Pca2_1 ZrO$_{2}$ (110) slab in vacuum (8 cation layers), polar c axis, 2 O replaced with F (2 F per O) on each face of a 37 Å² surface cell
functional: r²SCAN on r²SCAN+rVV10 geometries
remark: not checked against measurements
surface energy (mean of both faces, relative to the crystal and free HF and H2O at 0 K): -0.58 J/m2
energy relative to the bulk monoclinic (P21/c) phase and free HF and H2O at 0 K: -119.2 meV per cation
energy of the crystal that it was cut from relative to the bulk monoclinic (P21/c) phase: 50.0 meV per cation
energy change from the bare film (per O replaced by 2 F, taking up HF and giving off H2O, negative if favorable): -2.595 eV
magnitude of the difference between its faces' vacuum levels: 0.00 eV

amorphous In-Ga-Zn-O (In:Ga:Zn = 1:3:6), Zn atom (bonded to 4 O; 3.80 Å from the defect) at an O vacancy holding one H (charge +1; as H on metal; the missing O was bonded to 1 In and 2 Zn; nearest metals Zn at 1.9 Å, In at 2.1 Å, Zn at 2.4 Å, Zn at 3.0 Å and Zn at 3.0 Å)
functional: LAK on r²SCAN geometries
remark: such values missed their lab check; a learned potential made the glass
quadrupole coupling C_Q of ⁶⁷Zn: 14.9 MHz

amorphous Si3N4 with 4.3 NH2 and 4.3 NH per nm², tetrakis(dimethylamido)zirconium adsorbed, 1.16 nm² cell
functional: transition-state theory on rev-vdW-DF2//r²SCAN+rVV10
remark: not checked against measurements; one patch of a glass that a learned potential made; the slab has a lower form
Arrhenius activation energy of molecular desorption (250 °C): 0.89 eV
log10 of the rate constant of molecular desorption in s⁻¹ (150 °C): 10.3
log10 of the rate constant of molecular desorption in s⁻¹ (250 °C): 12.3

wz-AlN with a cation-site Sc concentration of 33.3%, (0001)-oriented film at +1% biaxial strain, single Al$_{32}$Sc$_{16}$N$_{48}$ special quasirandom structure
functional: LDA
remark: not checked against measurements
longitudinal sound speed along c at open circuit: 8.40 km/s

amorphous SiO2 with 4.1 Si-CH3 per nm², etch step (*O)3Si(CH3) + HCl(g) → (*O)3SiCl + CH4(g) (HCl replacing CH3), at the Si that starts bonded to O at 1.62, O at 1.64, O at 1.67 and C at 1.85 Å, whose 1.85 Å bond breaks, 1.45 nm² cell
functional: HSE06-D3(BJ)//r²SCAN+rVV10
remark: one patch of a glass that a learned potential made; one site of one small amorphous model
calculated gap of the thin slab with its surface states (before the step): 6.96 eV
highest occupied level of the slab (before the step, relative to vacuum): -7.94 eV
lowest unoccupied level of the slab (before the step, relative to vacuum): -0.98 eV
calculated gap of the thin slab with its surface states (at the transition state): 6.07 eV

NEt3 adsorbed on bare TiN(100), coverage 0.86 per nm², intact
functional: rev-vdW-DF2
shortest bond from adsorbate N to surface Ti: 2.64 Å

nickeline (nickel monoarsenide) [P6$_{3}$/mmc], at the r2SCAN equilibrium geometry
functional: HSE06
remark: the lattice has imaginary phonons at 295 K in one or more functionals
product ρλ of resistivity and mean free path (constant mean free path, along a): 9.39 ×10⁻¹⁶ Ω m²
product ρλ of resistivity and mean free path (constant mean free path, along c): 8.60 ×10⁻¹⁶ Ω m²
product ρλ of resistivity and mean free path (constant mean free path, from the conductivity's mean over directions): 9.11 ×10⁻¹⁶ Ω m²

GaLi$_{2}$Pd [F$\bar{4}$3m], J ∥ [1$\bar{1}$0] on (110), single crystal, Fuchs-Sondheimer-type diffuse surfaces with p = 0
functional: r²SCAN + a Boltzmann size-effect model
remark: not checked against measurements; its bulk resistivity comes from a calculation that missed its lab check
square-wire resistivity at 295 K (5 nm wide): 24.9 μΩ cm
square-wire resistivity at 295 K (10 nm wide): 16.5 μΩ cm
square-wire resistivity at 295 K (20 nm wide): 12.4 μΩ cm

otherwise hydrogen-covered Al$_{0.25}$Ga$_{0.75}$N(0001) surface, reaction NH3(g) + CH3* → NH2* + CH4(g) (exchange with a surface group; the molecule's H atom bonds to the surface group's C atom, and the rest of the molecule stays on the surface) at a surface Ga atom, H on 3 of every 4 surface atoms, including a neighbouring Ga, 1.04 nm² slab cell
functional: rev-vdW-DF2//r²SCAN+rVV10
remark: not checked against measurements; one random arrangement of the alloy
adsorption energy before reaction (negative if bound): -1.84 eV
reaction energy (from the separated reactants to the separated products): -0.73 eV
reaction energy (from the separated reactants to the adsorbed products, before desorption): -0.54 eV

methylated silica glass (SiCOH) with equal numbers of methyl groups and Si atoms (simulation cell Si$_{22}$C$_{22}$O$_{33}$H$_{66}$), reaction Si-CH3 + H2 → Si-H + CH4 of one molecule with one Si-CH3 bond, a single 1.86 Å bond, picked for its low TS energy, between the attacked Si (bound to 2 O, 2 C) and the leaving C (bound to 3 H, 1 Si, angles to the bond 110°, 111°, 112°)
functional: rev-vdW-DF2 on r²SCAN+rVV10 geometries
remark: barely checked against measurements; the glass is a bond-switching model; other bonds change too; probably about 0.2 eV too low, to judge by coupled cluster on molecules
transition-state energy (relative to the free gas and the empty glass): 2.75 eV
activation barrier (from the molecule's lowest state beside the bond): 2.83 eV

wurtzite gallium(III) nitride [P6$_{3}$mc], F$_{N}$ defect, charge 0, atom: Ga with 3 N at 1.99 to 2.06 Å, 2.8 Å from the defect
functional: PBEsol ΔSCF on r²SCAN geometries
remark: such values missed their lab check, which had only other elements
core-level Ga 2p binding-energy shift (relative to the perfect crystal): -0.55 eV

encounter complex for gas-phase conversion of NbCl$_{5}$ and Al(C$_{2}$H$_{5}$)$_{3}$ into Nb(C$_{2}$H$_{5}$)Cl$_{4}$ and Al(C$_{2}$H$_{5}$)$_{2}$Cl by ligand exchange, singlet state
functional: r²SCAN-D4//ωB97X-D3(BJ)
remark: not checked against measurements
enthalpy at 298 K relative to the separated reactants: -34.9 kJ/mol

o-Hf$_{0.5}$Zr$_{0.5}$O$_{2}$(100)/a-Al$_{2}$O$_{3}$ heterostructure, interstitial H (charge -1; 2.3 Å into the amorphous Al2O3 from the interface; nearest its centre are H at 0.0 Å, Al at 1.7 Å and Al at 1.7 Å) in a stack
functional: PBEsol on HSE06 geometries
remark: atoms' shifts narrowly missed their lab check; one small model of the interface; the alloy is an ordered stand-in; includes a wider rearrangement of the stack; atoms move off their sites
initial-state Al 2p binding-energy shift caused by the defect (one atom 1.7 Å from the defect's centre, the lower in value of 2 sorts there): -0.48 eV
initial-state Al 2p binding-energy shift caused by the defect (one atom 1.7 Å from the defect's centre, the higher in value of 2 sorts there): -0.29 eV
initial-state O 1s binding-energy shift caused by the defect (one atom 2.4 Å from the defect's centre, the lower in value of 2 sorts there): -0.88 eV
initial-state O 1s binding-energy shift caused by the defect (one atom 2.4 Å from the defect's centre, the higher in value of 2 sorts there): -0.15 eV
initial-state O 1s binding-energy shift caused by the defect (one atom 2.5 Å from the defect's centre, the lower in value of 2 sorts there): -0.40 eV
initial-state O 1s binding-energy shift caused by the defect (one atom 2.5 Å from the defect's centre, the higher in value of 2 sorts there): -0.33 eV

atomic Cl adsorbed on the clean NiO(100) surface, adsorbate surface density 0.73 × 10¹⁸ m⁻²
functional: r²SCAN+rVV10
remark: no Hubbard U
shortest bond from adsorbate Cl to surface Ni: 2.25 Å

clean (111) surface of copper, reaction HCOOH → O2CH* + H* (by O-H scission), 0.88 nm² supercell
functional: r²SCAN+rVV10
Bader charge of the reacting Cu atom at the transition state: 0.23 e
Bader charge of the reacting H atom at the transition state: 0.05 e

gas-phase reaction HfCl3(NHEt) → HfHCl3 + HN=CHMe
functional: transition-state theory on r²SCAN-D4//PBE0-D3(BJ)
remark: not checked against measurements; the saddle lies below the separated products
log10 of the high-pressure rate constant in s⁻¹ (200 °C): -6.7
log10 of the high-pressure rate constant in s⁻¹ (300 °C): -2.3
log10 of the high-pressure rate constant in s⁻¹ (400 °C): 0.0